Q: What does DFT (PBEsol) give for the band of the rock of CH3 bonded to C (mixed with the C-C stretch of CH3 bonded to C; rock of CH3 bonded to N; the 4th highest in wavenumber of 4 such; 2 modes per cell) at the reacting site after the step Hf(NEtMe)4 → Hf(NEtMe)3* + NEtMe* on bare Si(100), with buckled dimers (p(2×2)) (1.2 nm² cell) (remark: not checked against measurements; the product may have lower forms)?
A: The infrared intensity I⊥ (per cell, field perpendicular to the surface plane) is 14 km/mol.

Task: estimate the rev-vdW-DF2 result for the band of the Si-O stretch of OH bonded to Si (mixed with the motion of the slab's own bonds; one mode per cell) at the reacting site after the step O-H* + SiMe3Cl → O-SiMe2Cl* + CH4 on α-cristobalite SiO2(101) surface with 4.9 single silanol groups per nm² (1.6 nm² cell) (remark: not checked against measurements; the product may have lower forms).
Answer: infrared intensity I⊥ (per cell, field perpendicular to the surface plane) 8.2 km/mol